formula	symmetry	system	theory	remark	result
Mg2RuGa3	R-3m, #166	-2% (0001) biaxial strain	r2SCAN	-	cell length a 5.130 Å; c-axis lattice parameter 12.56 Å; crystal density 6.243 g/cm3; average distance from each atom to its closest neighbor 2.689 Å; shortest Ga–neighbor distance in the first coordination shell 2.565 Å; maximum first-shell Ga–neighbour separation r_max 3.051 Å
Hf2TaSn	Cmcm, #63	-	r2SCAN	-	electronic density of states near the Fermi level (within about 0.2 eV) 0.686 states/eV per atom
Sb3AlSe2S2Te2	Cm, #8	-	rVV10	doubtful	m_h* (harmonic average over directions) 0.438 m₀
Ti4MoIr3	P4/mmm, #123	-	rVV10	-	electronic density of states near the Fermi level (within about 0.2 eV) 0.868 states/eV per atom
NbAuLi	Cmme	at 12 GPa	r2SCAN	-	maximum first-shell Nb–neighbour separation r_max 2.982 Å; relative volume change -14.27 %
InGaP2	Cmmm	at 6 GPa	PBEsol	-	volume per atom 22.2 Å3/atom
Ca2AuO2Br	R-3m, #166	-4.5% (0001) biaxial strain	PBEsol	without LO-TO splitting	ω_max(Γ) 610 cm^-1
L21 TiCo2Al	-	+1.2% (001) biaxial strain	EAM (force field)	-	strain energy -0.212 meV per atom; average in-plane normal stress (+ tensile, − compressive) -0.092 GPa
Pt2SSe3	Cm, #8	at 2 GPa	rSCAN	-	electronic density of states near the Fermi level (within about 0.2 eV) 0.164 states/eV per atom
Rb2AgBi	Cmcm, #63	-	PBEsol	doubtful	m_h* (harmonic average over directions) 1.861 m₀
YRhC2	Amm2	-	r2SCAN	-	electronic density of states near the Fermi level (within about 0.2 eV) 0.182 states/eV per atom
TiNiGe	Pnma	-1% uniaxial strain along [010]	r2SCAN	-	wavenumber of the lowest-lying optical phonon at the Brillouin zone centre (negative if imaginary) 112.5 cm^-1
Ca2LaSe3	C2/m, #12	-	r2SCAN	-	electronic density of states near the Fermi level (within about 0.4 eV) 0.282 states/eV per atom
La3Sb2S	P-3m1	-	PBEsol	-	electronic density of states near the Fermi level (within about 0.2 eV) 0.372 states/eV per atom; G_VRH 35.25 GPa; Young's modulus E in the Hill approximation 89.62 GPa; elastic stiffness coefficient c11 109.7 GPa; elastic stiffness coefficient c12 35.84 GPa; elastic stiffness coefficient c13 51.51 GPa
Hf3ZrCN3	Pmmm, #47	-	HSE06	-	electronic density of states near the Fermi level (within about 0.2 eV) 0.231 states/eV per atom
Zr3N2	R-3m	at 4.5 GPa	vdW-DF-cx	-	volume per atom 14.0 Å3/atom